At the HSE06 level, a gallium vacancy near the interface of SiO$_2$ with the two polar faces of GaN (0.6 Å into the GaN from interface 1 (Ga-face (0001) GaN against SiO$_2$), site bonded to 3 N + 1 O) (remark: one site in one model; a nearby site is lower; a lower state of another sort isn't counted; includes a wider rearrangement of the stack; this method missed its lab check) shows a defect transition level (-2/-3) above E$_V$ of GaN of 2.92 eV, a depth of the (-2/-3) level below the GaN conduction band minimum of 0.29 eV, a -2/-3 CTL referenced to the VBM of amorphous SiO$_2$ of 3.95 eV and a (-2/-3) charge transition level below the CBM of amorphous SiO$_2$ of 3.52 eV.
At the HISS level, a near-interface H_i at the GaN(0001)/Al$_2$SiO$_5$ interface (Ga-face (0001) GaN against a-Al$_2$SiO$_5$, interface 1, 1.8 Å into the amorphous side, neighbours 1 O (charge +1) or 1 Si (charge -1)) (remark: one site in one model; includes a wider rearrangement of the stack; not converged with the cell's size; its depth differs with its charge; the same calculation in HSE06 missed its lab check) shows a defect transition level (+1/-1) above E$_V$ of GaN of 3.26 eV.
At the HISS level, F substituting for N near the Si$_3$N$_4$/GaN interfaces on both polar faces (interface 1 (Si$_3$N$_4$ on Ga-polar GaN(0001)), 6.1 Å into the GaN) (remark: one site in one model; a metastable level in HSE06; the same calculation in HSE06 missed its lab check) shows a defect transition level (+2/+1) above E$_V$ of GaN of 3.34 eV and a defect transition level (+1/0) above E$_V$ of GaN of 2.77 eV.